First-principles data

RPA@r²SCAN predicts that trigonal Zr3VP4 (No. 156) (remark: doubtful: it includes the strain energy of another functional's geometry) has an enthalpy of formation of -1.3 eV atom⁻¹. r²SCAN+D3(BJ) gives rhombohedral Lu2PbCl2 (No. 166) an enthalpy of formation of -1.5 eV atom⁻¹.